First-principles data

* short-circuited TiN(111)/Al0.67Sc0.33N(0001)/TiN(111) capacitor with a wurtzite film and Ti-terminated electrodes, 8 cation planes thick, ordered alloy with zigzag chains of the rarer cation, rock-salt TiN strained to fit the film, abrupt single-domain model, with W in place of the metal of the electrode's first plane at its top interface, polarized away from the top interface, at the interface that the polarization points away from: r²SCAN+rVV10 (remark: not checked against measurements; the electrode is strained by up to 5.6%; an electrode reconstructed) interfacial N–W contact density (N in the film, W in the electrode) 25.3 per nm², minimum d(N–W) across the interface (film N, electrode W) 2.26 Å, avg. contact length, film N to electrode W 2.33 Å, interfacial Al–W contact density (Al in the film, W in the electrode) 14.5 per nm², minimum d(Al–W) across the interface (film Al, electrode W) 2.64 Å, avg. contact length, film Al to electrode W 2.85 Å